First-principles data

VN (P63/mmc), (10-10) surface, 9.5 Å film by GGA-PBEsol (remark: doubtful: it includes the strain energy of another functional's geometry) -> surface energy per unit area 2.35 J/m²
Li2CaSiO4 (I-42m), (100) surface, 12.6 Å film by GGA-PBEsol -> surface energy per unit area 1.07 J/m²
MgScGaO4 (R3m), (11-20) surface, 6.7 Å film by GGA-PBE -> surface energy per unit area 1.08 J/m²
orthorhombic rhodium monogermanide (RhGe) (Pnma, No. 62), (001)-oriented surface, 16.1 Å thick film by r2SCAN+SOC (remark: doubtful: it includes the strain energy of another functional's geometry) -> surface energy per unit area 1.71 J/m²
monoclinic Al<sub>2</sub>Cu (C2/m, No. 12), (001)-oriented surface, 4.5 Å thick film by GGA-PBEsol (remark: doubtful: it includes the strain energy of another functional's geometry) -> surface energy per unit area 0.98 J/m²
β-manganese(II) pyrovanadate (C2/m, No. 12), (110)-oriented surface, 10.2 Å thick film by PBE+U (remark: doubtful: it includes the strain energy of another functional's geometry) -> surface energy per unit area 0.49 J/m²
orthorhombic FeNiB<sub>2</sub> (Amm2, No. 38), (010)-oriented surface, 5.7 Å thick film by GGA-PBEsol -> surface energy per unit area 3.29 J/m²
orthorhombic PdAuSn<sub>8</sub> (C222, No. 21), (100)-oriented surface, 9.9 Å thick film by MACE-MPA-0 (machine-learned potential) -> surface energy per unit area 0.50 J/m²
SiO2 (Pna21), (010) surface, 14.1 Å film by GGA-PBEsol -> surface energy per unit area 2.02 J/m²; vs experimental value: SiO2 (amorphous): mean surface energy = 0.27 J/m² (surface enthalpy)
orthorhombic InGa<sub>2</sub>N<sub>3</sub> (Cmc2<sub>1</sub>, No. 36), (100)-oriented surface, 5.0 Å thick film by GGA-PBEsol -> surface energy per unit area 1.80 J/m²
trigonal ordered Sn<sub>0.25</sub>Si<sub>0.75</sub>C (P3m1, No. 156), (11-20)-oriented surface, 8.0 Å thick film by GGA-PBEsol -> surface energy per unit area 2.21 J/m²
orthorhombic K<sub>2</sub>Au<sub>2</sub>GeSe<sub>4</sub> (Fddd, No. 70), (001)-oriented surface, 11.8 Å thick film by MACE-MPA-0+D3(BJ) (machine-learned potential) -> surface energy per unit area 0.33 J/m²
orthorhombic Si<sub>2</sub>CGe (Pmn2<sub>1</sub>, No. 31), (100)-oriented surface, 8.6 Å thick film by GGA-PBE -> surface energy per unit area 0.98 J/m²
trigonal In<sub>2</sub>GaAlP<sub>4</sub> (P3m1, No. 156), (11-20)-oriented surface, 6.1 Å thick film by GGA-PBE -> surface energy per unit area 0.61 J/m²
rhombohedral ordered Mg<sub>0.5</sub>Zn<sub>0.5</sub>O (R-3m, No. 166), (11-20)-oriented surface, 9.1 Å thick film by PW91 (remark: doubtful: it includes the strain energy of another functional's geometry) -> surface energy per unit area 1.68 J/m²
Al2In2BP5 (Cm), (010) surface, 5.8 Å film by LDA (remark: doubtful: it includes the strain energy of another functional's geometry) -> surface energy per unit area 0.93 J/m²
wurtzite aluminium nitride (P6<sub>3</sub>mc, No. 186), (10-10)-oriented surface, 10.8 Å thick film by GGA-PBE (remark: doubtful: it includes the strain energy of another functional's geometry) -> surface energy per unit area 2.20 J/m²
orthorhombic antimony tritelluride (Sb<sub>2</sub>Te<sub>3</sub>) (Immm, No. 71), (100)-oriented surface, 8.6 Å thick film by GGA-PBEsol -> surface energy per unit area 0.29 J/m²
rhombohedral ordered InP<sub>0.5</sub>Sb<sub>0.5</sub> (R3m, No. 160), (11-20)-oriented surface, 4.4 Å thick film by GGA-PBE -> surface energy per unit area 0.30 J/m²
hexagonal Pt<sub>2</sub>CdSn (P-6m2, No. 187), (11-20)-oriented surface, 8.3 Å thick film by GGA-PBE -> surface energy per unit area 0.89 J/m²
baddeleyite-type TaNO, (001)-oriented surface, 10.2 Å thick film by GGA-PBEsol -> surface energy per unit area 1.89 J/m²
vacancy-ordered double perovskite cesium hexabromoplatinate(IV) (Fm-3m, No. 225), (110)-oriented surface, 15.0 Å thick film by BLYP (remark: doubtful: it includes the strain energy of another functional's geometry) -> surface energy per unit area 0.04 J/m²
tetragonal ordered CdS<sub>0.5</sub>Se<sub>0.5</sub> (P4/nmm, No. 129), (100)-oriented surface, 10.0 Å thick film by GGA-PBEsol -> surface energy per unit area 0.63 J/m²
monoclinic Cu2GeS3 (Cc), (010) surface, 16.7 Å film by r²SCAN -> surface energy per unit area 0.48 J/m²